{"formula": "amorphous InGaZnO4 with a low mass density of 5.24 g cm⁻³", "case": "O atom (neighbours Zn at 1.98 Å (which has 4 O), Zn at 2.04 Å (4 O), In at 2.16 Å (4 O), In at 2.17 Å (5 O); 3.47 Å from the defect) at an O vacancy holding one H (charge -1; as H on metal; the missing O was bonded to 1 In, 1 Ga and 1 Zn; nearest metals Ga at 1.7 Å, Zn at 1.9 Å, Zn at 2.9 Å, In at 3.2 Å and In at 3.6 Å)", "xc": "r2SCAN", "remark": "not checked against measurements; a learned potential made the glass; it may ionize in a larger cell; metals trap two of the electrons, and in HSE06 such forms are almost never as stable as charge +1; without the cell's charged background, about 0.2 eV higher per unit of positive charge; with the core hole its sign may differ", "initial-state O 1s core-level binding energy shift relative to the O average in the defect-free film [eV]": -0.64, "O 1s binding energy shift in the initial-state approximation, relative to the same atom without the defect [eV]": -0.51}